Compound	Symmetry	Case	Theory	Ionization potential (IP) [eV]
BaCaCuO3	C2/m	(11-1) surface, ending in Ba over O, from the bulk band edges	r2SCAN	3.21
SnGe2Si	I-42d	(001) surface, ending in SnSi over 2 Ge, from the bulk band edges	r2SCAN	4.50
CdCl2-type NiI$_{2}$(0001)	R-3m, no. 166	terminated by I over Ni, from the bulk band edges	r2SCAN+U+rVV10	6.06
scheelite-type ScVO4	I41/a	(001) surface, ending in 2 O over ScV, from the bulk band edges	HSE06	8.80
GaAlO$_{3}$(01-12)	R32, no. 155	terminated by 2 O over GaAl, from the bulk band edges	r2SCAN	7.23
scheelite ZrGeO$_{4}$(1 0 1)	-	terminated by O over Ge, O and O, from the bulk band edges	r2SCAN	8.21
CuInSiS4	I-4	(110) surface, ending in S over Si, from the bulk band edges	r2SCAN	6.06
SnVO$_{4}$(1 0 0)	Cmmm, no. 65	terminated by O over SnVO$_{2}$, from the bulk band edges	HSE06	8.78
tetragonal ZrOS(1 0 1)	-	terminated by S over O, from the bulk band edges	HSE06	6.80
La$_{2}$MgZnSe$_{5}$(0 1 0)	Cmc2$_{1}$, no. 36	terminated by Se over Mg, from the bulk band edges	r2SCAN	5.56
Mg$_{2}$RuO$_{4}$(1 1 0)	P4$_{1}$22, no. 91	terminated by a half layer of Mg over Mg$_{2}$Ru$_{2}$O$_{6}$, from the bulk band edges	HSE06	5.02
KBaPO$_{4}$(1 0 1)	Pnma, no. 62	terminated by 2 O over K, from the bulk band edges	HSE06	6.68
MnCN2	R-3m	(11-20) surface, ending in MnCN2 over MnCN2, from the bulk band edges	HSE06	5.14
La2MoN4	P21/c	(010) surface, ending in N over La and LaN2, from the bulk band edges	HSE06	3.94
TiSnS$_{3}$(0 0 1)	Pnma, no. 62	terminated by S over Sn, from the bulk band edges	HSE06	5.43
NbVO$_{4}$(1 0 0)	I4$_{1}$md, no. 109	terminated by O over NbVO$_{2}$, from the bulk band edges	r2SCAN+U	6.02